Simulation summary

[DFT-LDA] Th3P4-type La3Te4: formation energy = -1.6 eV/atom
[HSE06 hybrid DFT] Ni1 O3 Sc1 in R-3c: calculated band gap = 0.0 eV
[revTPSS] SrAu2Ga2 in P4/nmm (remark: doubtful: it includes the strain energy of another functional's geometry): formation energy = -0.6 eV/atom
[SevenNet-0 (machine-learned potential)] RuCrSb2 in Pmc21: bulk modulus = 83 GPa